Simulation summary

## a Si dangling bond (backed by three Si) near the interface of Al2O3 on Si(001), 0.9 Å into the Si from interface 1, the upper (001) face of Si against Al2O3, total charge +1, reaction: Si-H → bare Si + H in a nearby bond
HISS results
remark: one path at one site in one model; the products have a lower arrangement; the same calculation in HSE06 missed its lab check
energy of the final state relative to the neutral passivated site alone and a hole at the valence edge of Si: 1.25 eV